Computed values

Q: What does r2SCAN with HSE06 band edges give for a CuIr/a-ZrO₂ gate stack (remark: a learned potential made the glass; doubtful)?
A: The p-type Schottky barrier height is 3.612 eV.

Task: estimate the r2SCAN result for a Ti₃Mn/a-Al₂O₃ gate stack (remark: a learned potential made the glass).
Answer: Φ_m of the separated electrode 3.428 eV and ideal work of separation with unrelaxed surfaces 3.791 J m⁻²